Calculated properties

[r2SCAN+rVV10] W_3/α-cristobalite SiO2(101) with 4.9 single Si–OH groups per nm², energetically best mounded or standing shape: shortest W-W distance in the cluster = 2.22 Å, shortest interatomic distance to O in the surface = 2.24 Å, total Bader charge of the cluster = 0.17 e, sum of the Hirshfeld spin moments of the cluster atoms = 0.0 Bohr magnetons, cluster/support interaction energy with the isolated cluster kept at its adsorbed geometry (positive for attraction) = 1.78 eV
[LAK with a full core hole on r2SCAN geometries] amorphous In-Ga-Zn oxide (In:Ga:Zn = 1:1:2), O atom (neighbours Ga at 1.83 Å (which has 4 O), Zn at 2.16 Å (5 O), Zn at 2.18 Å (5 O), In at 2.19 Å (5 O); 3.35 Å from the defect) at an O vacancy (charge +2; the missing O was bonded to 2 In and 2 Zn; nearest metals Zn at 1.7 Å, In at 2.6 Å, Ga at 3.0 Å, Zn at 3.1 Å and Zn at 3.2 Å), 1 eV broadening, energy scale calibrated to ZnO's measured peak (remark: not checked against measurements; a learned potential made the glass; includes a lasting rearrangement of the glass): O K-edge XANES peak height (absolute cross section, peak 1 of 3) = 1.00 Mb, O K-edge XAS intensity at the top of peak 2 of 3 (as a cross section) = 0.43 Mb, maximum cross-section of the 3rd of 3 peaks in the O K-edge absorption spectrum = 0.43 Mb
[DD-PBE0 on HSE06 geometries] monoclinic ZrO2, C_O-v_O pair, charge -1, spin 1/2, on the O site with 4 Zr at a mean 2.21 Å and the O site with 3 Zr at a mean 2.09 Å, about C1 symmetry, nucleus: Zr with 5 O at 2.07 to 2.32 Å and 1 C at 2.10 Å, 3.47 Å from the atom with the most spin (remark: hardly checked against measurements for such a metal; the orbital term is left out, and may be large; the isotropic part lacks core polarization): b(⁹¹Zr) (axial hf coupling, A∥ = a + 2b) = -7.27 MHz
[LC-ωPBE-D3(BJ)/SMD//B3LYP-D4] the aqueous cleavage of the Y-O bond of Y(OH)2(H2O)-OY(OH)2(H2O) (a cluster model of Y2O3) by HF2⁻, 3 further explicit waters, etchant at 1 mol/L, a path on which the metal first binds the new group (remark: this method missed its lab check; the metal has fewer neighbors than in many solids, so may react far more easily than its film; the metal may hold too few waters; ωB97M-V's barriers on metals are below measured ones; forms with a further bridge, which can be much lower, were left out): maximum Gibbs energy rise from the reactants or any minimum to a later transition state at 25 °C = 41.1 kJ mol⁻¹, log10 of the Eyring rate constant per bond (s⁻¹) at 25 °C and 1 M etchant = 5.6